According to ωB97M-V/SMD//B3LYP-D4, Ge–Ge bond scission by aqueous HF2⁻ in Ge(SiH3)2(OH)-GeH3 (SiGe cluster model) (3 additional explicit water molecules, 1 M etchant, direct pathway without an adduct, not the lowest path found) (remark: this method missed its lab check; ωB97M-V's barriers for Ge and SiGe are far above those from measured etch rates) has a maximum Gibbs energy rise from the reactants or any minimum to a later transition state at 25 °C of 144.9 kJ/mol.
At the PBE0-D3(BJ) on r2SCAN+rVV10 geometries level, the reaction Si-O + HF → Si-F + H-O of one molecule with one Si-O bond in amorphous phase of Si4O5N2 (scissile bond 1.65 Å, one site picked for low product energy, Si reaction center bound to 2 O and 2 N, departing O bound to 2 Si at 91° from the scissile bond) (remark: not checked against measurements; a learned potential made the glass) shows a relative energy ΔE of the reactant complex (free gas + empty glass = 0) of -0.02 eV.
According to transition-state theory on HSE06-D3(BJ)//r2SCAN+rVV10, the reaction C4H11OSi* + H* → C4H12OSi at a full inhibitor layer of butylsilane (bound by SiH3(nBu) + H* → SiC4H11* + H2; 2.7 per nm²) on amorphous Al2O3 film surface with an areal OH density of 7.2/nm² (simulation cell cross-section 1.11 nm²) (remark: r2SCAN+rVV10 missed its lab check on layers' densities and losses; one patch of a glass that a learned potential made; the reference surface relaxed to a lower form; the slab has a lower form) has an Arrhenius parameter Ea for the forward rate constant at 250 °C of 0.39 eV, a log10[k₊ (s⁻¹)] for the forward reaction at 250 °C of 9.2, a log10(k_−1/s⁻¹) for the reverse step at 250 °C of 12.5, an Arrhenius-form activation energy for release of the gaseous product from the surface at 250 °C of 1.37 eV and a log10[k_des(product) (s⁻¹)] at 250 °C of 5.5.
According to r2SCAN meta-GGA, the deformation-type intrinsic stacking fault (I2) on (0001) in zinc oxide (P63mc, #186) (p = 10×10²⁰ cm⁻³) (remark: not checked against measurements) has a fault energy per unit area of 67.2 mJ/m².
At the rev-vdW-DF2 level, the reaction SiH3* → SiH2* + H* on Ru(10-11) (remark: not checked against measurements) shows a ΔEr (each adsorbed species calculated separately) of -0.28 eV.
According to HSE06 hybrid DFT, wurtzite GaN with 8.33% Zn and 4.17% Ta on the cation sublattice (σ = 0, single SQS configuration, Ga42Zn4Ta2N48) (remark: the same calculation in r2SCAN+rVV10 missed its lab check) has a basal-plane high-frequency permittivity ε∞,11, 3 ∥ c of 5.24 and an ε∞ parallel to c of 5.39.
At the rev-vdW-DF2//r2SCAN+rVV10 level, tetrakis(dimethylamido)molybdenum adsorbed on a full inhibitor layer of aniline (bound by aniline → C6H6N* + ½ H2; 2.6 per nm²), less one molecule per cell, on pristine Mo(110) (simulation cell cross-section 1.54 nm²) (remark: not checked against measurements; its electronic state is in doubt) shows a molecular adsorption energy (negative if bound) of -0.84 eV.
According to rev-vdW-DF2, substitutional Cl at the Co site 0.7 Å below the Si-terminated CoSi2(111) surface (remark: this method missed its lab check on pure metals; the thin clean slab is slightly more stable with its upper planes slid; metastable, as the impurity lies over 1 eV lower away from the site) has a ΔE_sub for μ(Cl) = E(HCl gas) − ½ E(H2 gas) and μ(Co) = E(FM solid Co) of 2.81 eV and a segregation energy ΔE_seg referenced to a like site 3.8 Å beneath the surface (negative values favour this site) of -0.88 eV.
At the ωB97X-D3(BJ) level, gaseous NbI5 (name: niobium pentaiodide) shows a zero point energy (ZPE) of 0.098 eV, a min. harmonic vib. freq. of 13 1/cm and a highest harmonic vibrational frequency of 275 1/cm.
At the HSE06 hybrid DFT level, the (O_N–V_B) defect complex in cubic boron nitride (lowest-energy configuration for each charge state) (remark: not checked against measurements) shows a V_rel (q = 0) of 0.7 Å3, a slope of the defect formation energy versus biaxial strain in the (001) plane (tensile positive) for charge state 0 of -26 meV/%, a strain derivative of the defect formation energy for uniaxial stress along [110] (tensile strain positive), charge state 0, minimum over defect orientations of -42 meV/% and a dE_f/dε for uniaxial stress ∥ [110] (ε > 0 in tension, q = 0, max. over orientations) of 16 meV/%.
At the HSE06 hybrid DFT level, the (O_C–V_C) defect complex in cubic diamond (carbon) (charge -2, spin 1, about Cs symmetry, nucleus: C with 4 C at 1.54 to 1.56 Å, 4.42 Å from the atom with the most spin, mean of 2 alike) shows a ¹³C hyperfine A-tensor eigenvalue closest to zero of 12.8 MHz, a middle principal component of the carbon-13 HFC tensor (ordered by magnitude) of 12.9 MHz, a largest-magnitude principal value of the ¹³C hyperfine tensor of 18.4 MHz and a core-polarization contribution to the ¹³C isotropic hyperfine coupling constant of -1.65 MHz.
According to LAK on r2SCAN geometries, an O atom (bonded to 4 Zn; 3.04 Å from the defect) at interstitial H (charge -1; as a hydroxyl; nearest metals In at 2.3 Å, Zn at 2.4 Å, Zn at 2.5 Å, Zn at 2.5 Å and Zn at 2.6 Å) in amorphous In-Zn oxide (In:Zn = 1:5) (remark: such values missed their lab check; a learned potential made the glass; metals trap two of the electrons, and in HSE06 such forms are almost never as stable as charge +1) has a ¹⁷O quadrupole coupling constant (C_Q) of -2.52 MHz.